Computed values

| compound | system | method | remark | result |
|---|---|---|---|---|
| amorphous InGaZnO4 | Zn atom (bonded to 4 O at 1.96 to 2.08 Å), defect-free, quenched sample 5 | LAK on r2SCAN geometries | such values missed their lab check; a learned potential made the glass | C_Q(⁶⁷Zn) -18.8 MHz |
| amorphous phase of SiO2 | one NO molecule, transition state with closest guest–host pair N···O at 2.57 Å, in one cell's bottleneck, bounded by a ring of 9 Si plus 9 O and centred 2.7 Å from the nearest atom of the glass without the guest | r2SCAN+rVV10 | a learned potential made the glass; the search can miss sites where the gas takes an electron or reacts | q_Bader(molecule) -0.04 e; spin moment on the molecule normalized to the free-molecule value 0.99; molecular bond length 1.167 Å; maximum host-atom displacement 0.12 Å; distortion energy of the glass matrix 0.03 eV |
| CH3C(CH2)CH2* + O* → CH3C(CH)CH2* + OH* on Mo(110) | - | harmonic transition-state theory on RPBE//rev-vdW-DF2 | - | base-10 logarithm of the per-site forward rate constant in s⁻¹ at 200 °C and unit coverages -0.8; base-10 logarithm of the per-site forward rate constant in s⁻¹ at 300 °C and unit coverages 1.6; base-10 logarithm of the per-site forward rate constant in s⁻¹ at 400 °C and unit coverages 3.3; log10 k_b (s⁻¹ per site, unit coverages) at 300 °C 8.0 |
| clean Si(100)-p(2×2) with buckled dimers | C atom (in CH3; bonded to 3 H, and to Si of the surface) of reacted AlMe2Cl (split into CH3AlCl (on Si) and CH3 (on Si)), coverage = 0.85/nm2 | HSE06 ΔSCF on r2SCAN+rVV10 geometries | its lab check passed, but had no case like this; other products may be lower | BE(C 1s) relative to E_vac of the surface prior to adsorption (single-line experimental calibration) 288.71 eV |